Computed values

## 4H-SiC [P63mc], V on C's site, 4H polytype, quasi-cubic (k) C site, charge +3, V relaxed off the site, like an interstitial beside a vacancy, no free-carrier scattering, 1e20 defects/cm³, averaged over directions
r2SCAN + T-matrix and Boltzmann transport results
remark: this method missed its lab check on dopants that give free carriers
LTC at room temperature with the defect modelled solely by its mass difference ΔM: 252 W/mK